Calculated properties

periodically repeated stack of (001)-oriented TiO2 and SnO2 layers on a common anatase lattice, 2 and 1 cation planes in turn, stress-free by PBEsol (remark: not checked against measurements) -> energy relative to 0.667 anatase TiO2 + 0.333 rutile SnO2 152.7 meV per formula unit